DFT results

At the WC level, Cr1 Fe3 (space group R-3m) shows an E$_f$ of 0.06 eV atom⁻¹.
According to SOGGA, As1 Mo3 (space group Pm-3n) has an E$_f$ of -0.10 eV atom⁻¹.
At the mBEEF level, LaZnSb (space group P63/mmc) (remark: doubtful: it includes the strain energy of another functional's geometry) shows an E$_f$ of -0.80 eV atom⁻¹.
At the MACE-MPA-0+D3(BJ) (machine-learned potential) level, As4SeO7 (space group P-1) shows an E$_f$ of -1.14 eV atom⁻¹.
At the MACE-MPA-0 (machine-learned potential) level, Ca4O2TeSe (space group Amm2) shows an E$_f$ of -2.34 eV atom⁻¹.
At the GGA-PBEsol level, ordered CuSn$_{0.5}$Si$_{0.5}$Br$_6$ (space group P-1) shows an E$_f$ of -0.55 eV atom⁻¹.
At the GGA-PBEsol level, Al2NP (space group Cm) shows an E$_f$ of -0.85 eV atom⁻¹.
At the SCAN+rVV10 level, Ba1 O6 Sc2 Sr2 (space group I4/mmm) (remark: doubtful: it includes the strain energy of another functional's geometry) shows an E$_f$ of -3.44 eV atom⁻¹.
At the MS0 level, Ba2 F2 Hg1 Se2 (space group P-4m2) shows an E$_f$ of -2.44 eV atom⁻¹.
At the GGA-PBEsol level, Eu2Pd2Al (space group Fdd2) shows an E$_f$ of -0.76 eV atom⁻¹.
At the HSE level, Ge1 In2 O1 (space group I-42d) (remark: doubtful: it includes the strain energy of another functional's geometry) shows an E$_f$ of -0.45 eV atom⁻¹.
At the MACE-MPA-0 (machine-learned potential) level, Mo5 V3 (space group Cmmm) shows an E$_f$ of -0.12 eV atom⁻¹.
At the MACE-MPA-0 (machine-learned potential) level, Au7Pd2In2 (space group Immm) shows an E$_f$ of -0.18 eV atom⁻¹.
According to r²SCAN, Ge3 Ir7 Si1 (space group P-6m2) has an E$_f$ of -0.05 eV atom⁻¹.
At the GGA-PBEsol level, Ca1 Cu2 Sn2 (space group I4/mmm) shows an E$_f$ of -0.31 eV atom⁻¹.
At the HSE level, ordered Mg$_{1.5}$Zn$_{0.5}$AlPN$_4$ (space group P1) shows an E$_f$ of -1.01 eV atom⁻¹.
According to r²SCAN, Al5 Cu4 Pt1 (space group P4/mmm) has an E$_f$ of -0.36 eV atom⁻¹.
According to GGA-PBEsol, ordered Mg$_{1.5}$Cd$_{0.5}$Hf$_2$Pd$_3$ (space group Pm) has an E$_f$ of -0.50 eV atom⁻¹.
According to optB88-vdW, GePb6C6Sn (space group R3m) has an E$_f$ of 1.20 eV atom⁻¹.
At the r²SCAN level, Al8 Cu4 Zr1 (space group I4/mmm) shows an E$_f$ of -0.30 eV atom⁻¹.
At the PET-OMat-S (machine-learned potential) level, Al1 Cu2 Ta1 (space group P4/mmm) shows an E$_f$ of -0.12 eV atom⁻¹.
According to GGA-PBEsol, Ag1 Au1 Pt3 (space group Cm) (Cm order) has an E$_f$ of 0.00 eV atom⁻¹.
At the r²SCAN+SOC level, PtAl4Ge (space group P4/mmm) shows an E$_f$ of -0.51 eV atom⁻¹.
According to optB86b-vdW, Ni5SnAs2 (space group Immm) (remark: doubtful: it includes the strain energy of another functional's geometry) has an E$_f$ of -0.25 eV atom⁻¹.